HgInS2 (P63/mmc) was studied in PBEsol, where its electronic density of states near the Fermi level (within about 0.2 eV) equals 0.258 states/eV per atom. Within r2SCAN+rVV10, rhombohedral PbSiPAs (R3m) (under 2 GPa) (remark: doubtful) is found to have an electronic density of states near the Fermi level (within about 0.2 eV) of 0.281 states/eV per atom. ZrW2N3 (P-3m1) was studied in RPBE, where its electronic density of states near the Fermi level (within about 0.2 eV) equals 0.426 states/eV per atom. hexagonal Zr₄Al₃ (P6/mmm) ((0001) in-plane biaxial strain of +2.4%, no out-of-plane cell relaxation) was studied in LAK, where its electronic density of states near the Fermi level (within about 0.2 eV) equals 0.400 states/eV per atom. A 2D form of TiSSe was studied in LDA, where its electronic density of states near the Fermi level (within about 0.2 eV) equals 0.272 states/eV per atom. Within PBE, tetragonal HfNbO₄ (P-4m2) is found to have an electronic density of states near the Fermi level (within about 0.2 eV) of 0.656 states/eV per atom. tetragonal Cu₄SbAs (P4mm) was studied in LDA, where its electronic density of states near the Fermi level (within about 0.2 eV) equals 0.317 states/eV per atom. Within PBEsol, TiZrN2 (P-6m2) (on the lattice of HfZrN2) is found to have an electronic density of states near the Fermi level (within about 0.2 eV) of 0.316 states/eV per atom and a mean Fermi velocity ⟨vF⟩ of 3.837 10⁵ m/s. InGa2NAs2 (P3m1) was studied in WC, where its electronic density of states near the Fermi level (within about 0.2 eV) equals 0.139 states/eV per atom. tetragonal TiTa₄Ru₅ (P4/mmm) was studied in WC, where its electronic density of states near the Fermi level (within about 0.2 eV) equals 0.901 states/eV per atom. CdSnSe2 (P4mm) was studied in TPSS, where its electronic density of states near the Fermi level (within about 0.2 eV) equals 0.182 states/eV per atom and its mean Fermi velocity ⟨vF⟩ equals 4.415 10⁵ m/s. tetragonal CeRuPO (P4/nmm) was studied in LDA (remark: doubtful: the average over energy may be far from the value at the Fermi level itself, and can even change the other way), where its electronic density of states near the Fermi level (within about 0.2 eV) equals 1.131 states/eV per atom and its spin polarisation of the electronic states near the Fermi level equals 49.85 %.